According to rev-vdW-DF2//r2SCAN+rVV10, the hydroxylated (111) face of MgO carrying 13.1 bridge-bonded OH groups per square nanometer, onto which 1.1 HCl per square nanometer have been adsorbed (0.92 nm² surface cell) has a modification-induced vacuum level shift, measured against the potential deep inside the slab of 2.27 eV.